Computed values

| compound | symmetry | system | functional | remark | result |
|---|---|---|---|---|---|
| reduced-density amorphous InGaZnO<sub>4</sub> (ρ = 5.24 g cm⁻³) | - | Ga atom (bonded to 4 O at 1.81 to 1.88 Å), defect-free, quenched sample 2 | LAK on r2SCAN geometries | such values missed their lab check; a learned potential made the glass | ⁷¹Ga NMR quadrupolar coupling parameter C_Q 13.5 MHz |
| dissociative attachment of a free electron to NbF<sub>4</sub>Cl (gas phase, products NbF<sub>4</sub>⁻ and Cl) | - | - | ωB97M-V//ωB97X-D3(BJ) | not checked against measurements | thermodynamic threshold (T = 0 K) 1.87 eV |
| Sn in place of one Ti atom 4.2 Å below the Al-terminated γ-TiAl(110) surface | - | indices of the four-atom cell | rev-vdW-DF2 | this method missed its lab check on pure metals | substitutional defect formation energy with chemical potentials from solid α-Sn and solid Ti 0.85 eV |
| zinc-blende aluminum phosphide | No. 216 | gallium substitutional on aluminum, neutral | DFT-HSE06 | - | isotropic on-site force constant of Ga 10.5 eV/Å² |
| gas-phase reaction SiI3OCH(CH2N(CH3)2)(CH3) → CH3N(CH3)CH2CHCH2 + SiI3OH | - | - | r2SCAN+rVV10//PBE0-D3(BJ) | not checked against measurements | molar reaction enthalpy at 298 K 82.5 kJ/mol |
| reaction MoCl(OH)⁺(g) → MoCl⁺(g) + OH(g) | - | - | ωB97M-V//ωB97X-D3(BJ) | not checked against measurements | E<sub>diss</sub> at 0 K 4.13 eV |
| ZrO<sub>2</sub> (polar orthorhombic, No. 29) doped with Al and Ta on 3.12% and 3.12% of the cation sites respectively | - | stress-free, one quasi-random Zr30AlTaO64 cell | r2SCAN+rVV10 | not checked against measurements | theoretical energy gap (counting any defect levels) 4.06 eV |
| clean (111)B surface of GaAs with 2×2 reconstruction | - | neutral Sb atom on As's site, 1.66 nm² cell | r2SCAN+rVV10 | - | mean length of the Sb atom's bonds to the host (in an adatom's place) 2.66 Å; mean length of the Sb atom's bonds to the host (in the top atomic layer (a site that bears an adatom)) 2.63 Å; mean length of the Sb atom's bonds to the host (in the top atomic layer (a threefold site)) 2.60 Å; bond length averaged over all bonds from a third-atomic-layer Sb atom to the host lattice 2.60 Å; mean length of the Sb atom's bonds to the host (in the fifth atomic layer) 2.59 Å |
| acid dissociation [Cu(C<sub>5</sub>H<sub>7</sub>O<sub>2</sub>)(H<sub>2</sub>O)] ⇌ [Cu(C<sub>5</sub>H<sub>7</sub>O<sub>2</sub>)(OH)]⁻ + H⁺ in water | - | ligand, in any protonation state: acetylacetonate | LC-ωPBE-D3(BJ)/SMD//B3LYP-D4 with no outer waters and a literature proton hydration energy | the same calculation in ωB97M-V/SMD missed its lab check; the method's mean absolute error on like measurements is 4.1 log units | negative base-10 logarithm of the acid dissociation constant at 25 °C 13.8 |
| bond scission in adsorbed NHNH to give 2 NH* on Rh(111) | - | - | harmonic transition-state theory on RPBE//rev-vdW-DF2 | - | log10 of the rate constant of the forward reaction in s⁻¹ at 200 °C 4.0; log10 of the rate constant of the forward reaction in s⁻¹ at 300 °C 5.6; log10 of the rate constant of the forward reaction in s⁻¹ at 400 °C 6.7; lg(k<sub>rev</sub>/s⁻¹) at 300 °C, site-normalised, unit coverages -8.6; log10 of the reactive sticking coefficient at 300 °C -2.5 |
| gaseous n-C4F9 | - | name: nonafluorobutyl radical | ωB97M-V without VV10//ωB97X-D3(BJ) | not checked against measurements | isotropic static electronic polarizability 8.68 Å^3 |
| H-occupied O vacancy in amorphous In-Zn oxide with In:Zn = 1:3 | - | mean over 4 sites with 2 In + 2 Zn around the site | DFT-HSE06 | a learned potential made the glass; not checked against measurements | ΔE<sub>fill</sub> per H from H<sub>2</sub> gas, empty vacancy q = 0, filled vacancy q = +1, E<sub>F</sub> at CBM (negative = energetically favourable) -0.47 eV; ΔE<sub>fill</sub> per H from H<sub>2</sub> gas, empty vacancy q = +2, filled vacancy q = +1, E<sub>F</sub> at CBM (negative = energetically favourable) -0.24 eV |
| CuAu-type In<sub>0.5</sub>Ga<sub>0.5</sub>As | - | arsenic-on-indium antisite, net spin 0 μB at charge +2 and 1 μB at charge +1 | DD-r2SCAN | such values missed their lab check | Franck–Condon relaxation energy in charge state +2 after a vertical transition from charge state +1 0.17 eV; dimensionless Huang–Rhys coupling constant S for the defect relaxing in charge state +2 from its charge +1 geometry 9.7; 1D effective phonon energy ħΩ, charge +2, +2/+1 CCD 16 meV; Franck–Condon relaxation energy in charge state +1 after a vertical transition from charge state +2 0.18 eV; dimensionless Huang–Rhys coupling constant S for the defect relaxing in charge state +1 from its charge +2 geometry 10; 1D effective phonon energy ħΩ, charge +1, +2/+1 CCD 17 meV |
| gaseous Fe(CO)(NO)⁻ | - | singlet, anion of: carbonyl(nitrosyl)iron | ωB97X-D3(BJ) | - | internuclear separation R(Fe–C) 1.741 Å; internuclear separation R(Fe–N) 1.811 Å; C–Fe–N angle 180 deg |
| cubic indium oxide | - | aluminum substitutional on indium, S6-symmetric In site, charge +2, no free-carrier scattering, 1e20 defects/cm³ | HSE06 (partly with r2SCAN force constants) + T-matrix and Boltzmann transport | the same calculation in r2SCAN missed its lab check on dopants that give free carriers; rough, as an atom is too loosely held to be harmonic | κ<sub>L</sub> (300 K, defect mass perturbation only) 12.3 W/(m K) |
| gaseous chlorodimethylaluminium (AlMe2Cl) | - | Cl atom (bonded to Al), isolated molecule | r2SCAN+rVV10 | - | length of the Cl–Al bond 2.11 Å |
| Ir(111) substrate with a pseudomorphic Pd coating | - | - | DFT-PBEsol | the same calculation in r2SCAN+rVV10 missed its lab check on wetting | ΔE<sub>f</sub> (ML 1) per atom vs. unstrained bulk metal, negative for wetting -0.34 eV; per-atom energy of added monolayer 2 with the unstrained bulk metal as zero -0.06 eV; per-atom energy of added monolayer 3 with the unstrained bulk metal as zero 0.04 eV; Δγ for the first monolayer, bulk-metal reference -0.85 J m⁻²; binding energy per atom of the first monolayer relative to free atoms (positive = bound) 4.78 eV; first-monolayer subsurface energy relative to the surface overlayer, per atom (negative if burial is favoured) 0.57 eV |
| a-InGaZnO (In:Ga:Zn = 3:2:1) | - | 12 O atoms (those within 4 Å of the defect) at interstitial H (charge -1; as H on metal; nearest metals Ga at 1.6 Å, In at 2.5 Å, In at 2.7 Å, Ga at 3.2 Å and Ga at 3.3 Å) | DFT-r2SCAN | not checked against measurements; a learned potential made the glass; usually not the lowest form at this charge; includes a lasting rearrangement of the glass; without the cell's charged background, about 0.2 eV higher per unit of positive charge | initial-state contribution to the mean oxygen 1s binding-energy shift from the same atoms in the absence of the defect 0.00 eV |
| 8-cation-layer free-standing R3 HfO<sub>2</sub>(111) slab | - | indexed on a 5.1 × 5.1 × 5.1 Å cell, bare, faces named by its polarization as cut | r2SCAN+rVV10 | this method missed its lab check; the film left that phase as it relaxed, and what it became depends on the search | interlayer relaxation between cation layers 7 and 8 relative to the bulk (numbered from the positive polar surface) -1.3 % |
| a shorted capacitor of wurtzite Al0.75Y0.25N (0001) between N-ended TaN(111) electrodes | - | 8 cation planes thick, ordered alloy with zigzag chains of the rarer cation, rock-salt TaN strained to fit the film, abrupt single-domain model | LDA on r2SCAN+rVV10 geometries | the same calculation in HSE06 missed its lab check; the electrode is strained by up to 7.8%; an electrode reconstructed | n-type Schottky barrier with polarisation pointing away from the interface 0.89 eV; Schottky barrier for electrons Φ<sub>Bn</sub> (P toward the contact) 1.16 eV; p-type Schottky barrier with polarisation pointing away from the interface 1.85 eV; depth of the valence-band maximum below the electrode Fermi level (P toward the interface) 1.58 eV |
| gaseous IrCp(C4H6) | - | name: (butadiene)(cyclopentadienyl)iridium | ωB97M-V without VV10//ωB97X-D3(BJ) | - | permanent electric dipole moment 1.40 D |
| gas-phase ligand-exchange reaction Sn(CH<sub>3</sub>)<sub>4</sub> + AlH<sub>3</sub> → SnH(CH<sub>3</sub>)<sub>3</sub> + AlH<sub>2</sub>(CH<sub>3</sub>) | - | - | transition-state theory with Eckart tunneling on PBE0-D3(BJ)//ωB97X-D3(BJ) | not checked against measurements | log10 of the high-pressure-limit rate constant (cm³ molecule⁻¹ s⁻¹) at 100 °C -15.4; log10 of the high-pressure-limit rate constant (cm³ molecule⁻¹ s⁻¹) at 200 °C -15.0; log10 of the high-pressure-limit rate constant (cm³ molecule⁻¹ s⁻¹) at 300 °C -14.6; log10 of the high-pressure-limit rate constant (cm³ molecule⁻¹ s⁻¹) at 400 °C -14.4 |
| decomposition of the AlH adsorbate to Al and H adatoms on cobalt (0001) | - | - | optB88-vdW//rev-vdW-DF2 | the same calculation in rev-vdW-DF2 missed its lab check; the saddle is mainly another motion than the bond's breaking | reaction barrier measured from the adsorbed reactant 0.67 eV |
| SiGe (F-43m) with Al on 1.56% of the Ge sites (3.7×10²⁰ cm⁻³) | - | ordered alloy, periodic array of neutral dopants, at the undoped r2SCAN lattice, no spin-orbit coupling | LAK on r2SCAN geometries | not checked against measurements | rigid-band E<sub>V</sub> − E<sub>F</sub> of the undoped host at the same hole density 0.187 eV; N(E<sub>F</sub>) of the undoped host with rigid bands at the same hole concentration 3.1e+21 per eV per cm³ |
| gaseous Y(iPr-fmd)2⁺ | - | singlet, cation of: bis(N,N'-diisopropylformamidinato)yttrium | ωB97X-D3(BJ) | - | shortest Y–N bond length (central atom to ligand) 2.238 Å; longest Y(center)–N(ligand) distance 2.243 Å; min ∠N-Y-N 62 deg; largest N–Y–N bond angle 139 deg |
| Ru (ruthenium) | No. 194 | palladium on the ruthenium sublattice at the γ<sub>us</sub> configuration for (0001) slip by 1/3[1-100] | PBEsol on r2SCAN geometries | not checked against measurements; the reference site may not be converged | E<sub>seg</sub> at the site nearest the fault plane, negative for binding -0.440 eV |
| the gas-phase reaction HfI4 + Si(OCH3)(OSiH3)3 → Hf(CH3O)I3 + SiI(OSiH3)3 | - | second reactant: a molecular model of a methoxy group; surface modeled: silica | ωB97X-D3(BJ) | - | ΔS<sub>r</sub>(T = 298 K, P = 1 bar) 11.6 J/(mol K); zero-point vibrational energy contribution to the heat of reaction -1.9 kJ/mol |
| P21/c Hf<sub>0.5</sub>Zr<sub>0.5</sub>O<sub>2</sub> with 25% of the cations replaced by Ti | - | stress-free, one quasi-random Hf12Zr12Ti8O64 cell | DFT-r2SCAN | not checked against measurements | minimum pseudocubic lattice parameter 5.057 Å; b<sub>pc</sub> (a<sub>pc</sub> ≤ b<sub>pc</sub> ≤ c<sub>pc</sub>) 5.124 Å; max(a<sub>pc</sub>, b<sub>pc</sub>, c<sub>pc</sub>) 5.278 Å |
| clean (110) surface of tungsten | - | N atom (bonded to 3 C, and to W of the surface) of intact adsorbed NMe3, coverage 0.88 per nm² | r2SCAN+rVV10 | - | length of the N–C bond 1.48 Å; interatomic distance of the N-W bond (adsorbate to substrate) 2.39 Å; z coordinate relative to the highest non-hydrogen atom of the slab without adsorbate 2.5 Å |
| amorphous In-Ga-Zn oxide (In:Ga:Zn = 2:2:1) | - | O atom (bonded to 1 In, 2 Ga and 1 Zn at 1.87 to 2.43 Å), defect-free, quenched sample 6 | LAK on r2SCAN geometries | such values missed their lab check; a learned potential made the glass; the sign means little, as η is near 1 | ¹⁷O C_Q -3.31 MHz |
| F-43m InP containing 6.1×10²⁰ cm⁻³ of Bi_P defects (3.12% of P sites) | - | periodic array of neutral dopants, at the undoped r2SCAN+rVV10 lattice, no spin-orbit coupling | LAK on r2SCAN geometries | not checked against measurements | conduction band velocity renormalization v/v<sub>undoped</sub> at the nominal Fermi level for one electron per dopant (corrected for Brillouin-zone folding) 1.01; unfolded conduction band (CB) weight at the Fermi level for an electron density equal to the dopant density 96 %; Bi character of the conduction band at the Fermi level corresponding to one electron per dopant 0.7 %; replaced-atom character of the undoped conduction band at the energy corresponding to a filling of one electron per dopant 1.3 % |
| Ge-doped wurtzite Al<sub>0.75</sub>Sc<sub>0.25</sub>N with Ge on 18.8% of cation sites and charge-compensating vacancies on 6.25% of cation sites | - | stress-free, one quasi-random Al24Sc12Ge9N48 cell, uniform polarization reversal through the layered hexagonal structure | r2SCAN+rVV10 | not checked against measurements | ferroelectric switching barrier 160.7 meV per formula unit; energy of the switched state relative to the initial state, with the dopant sites unchanged 10.7 meV per formula unit; spontaneous polarization P<sub>s</sub> (half the switched charge along c) 109.6 μC/cm2 |